At the DFT (r2SCAN) level, CrB-type HfPt (face: (1 1 1), rich: Pt) shows a surface formation energy of the most stable termination of the (111) facet at the upper limit of the platinum chemical potential of 1.72 J m-2 and a WF of the (111) termination with the lowest surface energy at the Pt-rich chemical potential limit of 4.13 eV.